Simulation summary

InP (F-43m, No. 216), Ni_i at the 30° P-core Shockley partial, Burgers vector 1/6⟨112⟩, line along ⟨110⟩, glide plane (111), core structure: glide set, with its core atoms paired along the line, one defect per 16.7 Å of line
functional: HSE06 on r²SCAN geometries
remark: the same calculation in r2SCAN missed its lab check in Si
binding energy to the dislocation in charge state 0 (positive = attractive): 0.73 eV